Calculated properties

Fe4RhAl2 intermetallic (R-3m), (01-15) surface plane by DFT-r2SCAN -> work function 3.8 eV
MnGeN2 (Pna21), interstitial C by DFT-r2SCAN -> volume that one added C atom takes up 8.3 Å³, change of the cell's net moment with one C atom added 0.00 μB
scandium indium aluminum selenide (Sc7In8AlSe16) (C2/m), (001) surface plane by DFT-r2SCAN -> surface energy 0.1 J/m2
La2SbTe3 (P-4m2), neutral Te vacancy by r2SCAN+rVV10 -> change of the net moment by a vacancy 0.00 μB